crystal	space group	theory	volume [Å³/atom]
Ti4Sr3BaO12	P4/mmm, #123	HSE06	12.0